Cs<sub>2</sub>IrF<sub>6</sub> [#225] was studied in LAK, where its computed bandgap equals 0.0 eV. Within MACE-MPA-0 (machine-learned potential), Zr2MnIr2RuAl2 [P-4m2] is found to have an elastic stiffness constant C<sub>44</sub> of 102.2 GPa, a ν<sub>H</sub> of 0.315, a v<sub>L</sub> (polycrystal) of 5.293 km/s, a shear sound speed (polycrystalline) of 2.751 km/s and a Debye temperature from elastic wave velocities of 365.9 K. Fe<sub>7</sub>Ni<sub>2</sub> [#164] (+1.2% (0001) biaxial strain) was studied in HISS (remark: doubtful: the cells may be in different spin or electronic states, so their differences needn't come from the stated change), where its density of electronic states g(E) within roughly 0.2 eV on either side of the Fermi level equals 0.255 states/eV per atom, its spin polarization near E<sub>F</sub> equals -20.74 % and its largest local magnetic moment (spin contribution) equals 3.231 μ_B. Cu<sub>6</sub>MoO<sub>8</sub> [#200] (-3.6% strain along [110], no Poisson relaxation) was studied in DFT (r2SCAN), where its density of electronic states g(E) within roughly 0.4 eV on either side of the Fermi level equals 0.720 states/eV per atom and its uniaxial normal stress (compression negative) equals -7.274 GPa. Within DFT (r2SCAN), ordered In<sub>0.25</sub>Ga<sub>0.75</sub>Ni [#166] (uniaxial strain ε = +3% along [11-20]) is found to have a density of electronic states g(E) within roughly 0.2 eV on either side of the Fermi level of 0.414 states/eV per atom, a strain energy of 4.012 meV per atom and a uniaxial normal stress (compression negative) of 3.448 GPa. ordered Cu<sub>2</sub>Si<sub>0.5</sub>Ge<sub>0.5</sub>Te<sub>3</sub> [#8] (-2.4% (100) biaxial strain) was studied in HSE12s, where its computed bandgap equals 0.0 eV. V<sub>8</sub>Ru<sub>3</sub>Pd [#123] was studied in DFT-PBEsol, where its net spin moment equals 0.0 μ_B/atom. Within DFT (r2SCAN), InBPAs [#160] (at the lattice parameters of GaBPAs) is found to have a density of electronic states g(E) within roughly 0.2 eV on either side of the Fermi level of 0.167 states/eV per atom and an average electron speed at the Fermi level of 4.094 10⁵ m/s.